| Compound | Functional | Remark | Bond dissociation energy at 0 K [eV] |
|---|---|---|---|
| vapor-phase elimination of atomic I from GaI2 to give GaI | ωB97M-V//ωB97X-D3(BJ) | not checked against measurements | 0.93 |